Calculated properties

DFT-HSE06 run on HfZrO4 (Pmn2_1), ε_[100] = +1.5%, uniaxial finished: theoretical bandgap energy = 4.85 eV